DFT results

GGA-PBEsol run on kotulskite (PdTe), +2.25% [0001]/[1-100] shear strain finished: density of states within about 0.2 eV of the Fermi energy = 0.493 states/eV per atom, average electron speed at the Fermi level = 6.033 10⁵ m/s, strain energy = 0.689 meV per atom, shear stress τ = 0.472 GPa